DFT results

formula, symmetry, system, method, remark, result
ordered Zr₀.₅Ti₀.₅O₂, Cmmm, (001) in-plane biaxial strain of +3.6%, PET-MAD-S 1.6 (machine-learned potential), -, strain energy 31.13 meV atom⁻¹; mean in-plane normal stress in the tension-positive convention 11.19 GPa
MnNi, Amm2, "under uniaxial strain of +3% in the [010] direction, other dimensions fixed", MEAM (force field), -, "strain energy 7.589 meV atom⁻¹; uniaxial stress (+ tensile, − compressive) 6.550 GPa"
Sn3SiO8, Pmmm, +2% biaxial strain in the (010) plane, rigid-ion Morse (force field), -, strain energy 12.51 meV atom⁻¹; mean in-plane normal stress in the tension-positive convention 8.738 GPa
Sr₂TiMnO₆, P4/mmm, (001) in-plane biaxial strain of +0.8%, SevenNet-l3i5 (machine-learned potential), not the ground state, strain energy 1.201 meV atom⁻¹; mean in-plane normal stress in the tension-positive convention 2.002 GPa